## In2GaN3 in P-3m1
DFT-PBEsol results
length of lattice vector a: 3.189 Å
length of lattice vector c: 7.842 Å
density: 8.206 g cm⁻³
average distance from each atom to its closest neighbor: 2.234 Å
min. N–1NN distance: 2.176 Å
maximum first-shell N–neighbour separation r_max: 2.310 Å

## B2 RuV in Pm3̄m, +1.5% biaxial strain parallel to (110)
DFT-r2SCAN results
density: 9.341 g cm⁻³
average distance from each atom to its closest neighbor: 2.574 Å
min. Ru–1NN distance: 2.574 Å
maximum first-shell Ru–neighbour separation r_max: 2.625 Å
relative change in the (110) interplanar spacing: -1.496 %

## SrAgI3Br3 in P1
SOGGA results
remark: doubtful: the cell and its end members may not have kept one structure
mixing energy relative to SrAgBr₆ and SrAgI₆ in the P1̄ structure: -10.23 meV atom⁻¹

## BrI₅K₂Mn in I4mm, using the Rb₂MnI₅Br cell parameters
DFT (LDA) results
N(E) within ~0.2 eV of E_F: 0.328 states/eV per atom
DOS spin polarization near E_F: 30.20 %
largest atomic spin magnetic moment: 3.600 μB